{"compound": "VMn11B2C2", "space_group": "Amm2", "method": "DFT-PBE", "energy of formation [eV per atom]": -0.17}
{"compound": "Au7Al", "space_group": "I4/mmm", "method": "vdW-DF", "remark": "doubtful: it includes the strain energy of another functional's geometry", "energy of formation [eV per atom]": -0.03}
{"compound": "Cu4GeSb3", "space_group": "Pm-3m", "method": "DFT-PBEsol", "energy of formation [eV per atom]": 0.20}
{"compound": "SnSbF5", "space_group": "P1", "method": "rev-vdW-DF2", "energy of formation [eV per atom]": -2.34}
{"compound": "SrLaZnNbO6", "space_group": "P1", "method": "WC", "remark": "doubtful: it includes the strain energy of another functional's geometry", "energy of formation [eV per atom]": -2.91}
{"compound": "ordered Cd0.5Hg0.5S0.5Se0.5", "space_group": "I-4m2", "method": "PET-OMat-S (machine-learned potential)", "energy of formation [eV per atom]": -0.39}
{"compound": "AgIrRh4Ni2Al8", "space_group": "Imm2", "method": "DFT-r2SCAN", "energy of formation [eV per atom]": -0.84}
{"compound": "ZrIr6Al", "space_group": "P4/mmm", "method": "DFT-PBEsol", "energy of formation [eV per atom]": -0.53}
{"compound": "Nb2Cu3", "space_group": "P4/nmm", "method": "PET-OMat-S (machine-learned potential)", "energy of formation [eV per atom]": 0.07}
{"compound": "Sr2CoN2O8", "space_group": "C2/m", "method": "DFT-HSE06", "energy of formation [eV per atom]": -1.30}
{"compound": "ScRhIn5", "space_group": "P4/mmm", "method": "DFT (LDA)", "energy of formation [eV per atom]": -0.44}
{"compound": "CaTa2Sb2O11", "space_group": "Cm", "method": "SevenNet-0 (machine-learned potential)", "energy of formation [eV per atom]": -2.20}